Computed values

Q: What does Boltzmann equation in the hybrid HSE06 give for TlCuCd₂Sb₂Se₂S₄ [I-4]?
A: The off-diagonal share of the phonon thermal conductivity at room temperature calculated with HSE06 is 57 %, the ratio of maximum to minimum directional lattice thermal conductivity at room temperature from the Boltzmann transport equation with HSE06 is 1.20, the smallest eigenvalue of κ_lat (HSE06, phonon BTE, T = 300 K) is 0.26 W/mK, the mean phonon Γ/ω (HSE06, 300 K) is 6.3 % and the average lattice thermal conductivity at room temperature from the Boltzmann transport equation (HSE06) is 0.27 W/mK.

Task: estimate the Boltzmann equation in the hybrid HSE06 result for bismuth pyrotitanate [P2₁2₁2₁].
Answer: off-diagonal share of the phonon thermal conductivity at room temperature calculated with HSE06 70 %, ratio of maximum to minimum directional lattice thermal conductivity at room temperature from the Boltzmann transport equation with HSE06 1.14, smallest eigenvalue of κ_lat (HSE06, phonon BTE, T = 300 K) 1.29 W/mK, mean phonon Γ/ω (HSE06, 300 K) 7.0 % and average lattice thermal conductivity at room temperature from the Boltzmann transport equation (HSE06) 1.40 W/mK

Q: What does Boltzmann equation in the hybrid HSE06 give for iron(II) oxide [C2/c]?
A: The off-diagonal share of the phonon thermal conductivity at room temperature calculated with HSE06 is 4.00 % and the mean phonon Γ/ω (HSE06, 300 K) is 4.1 %.

Q: What does Boltzmann equation in the hybrid HSE06 give for RbCrVO3F3 [P3]?
A: The off-diagonal share of the phonon thermal conductivity at room temperature calculated with HSE06 is 9.00 % and the mean phonon Γ/ω (HSE06, 300 K) is 2.6 %.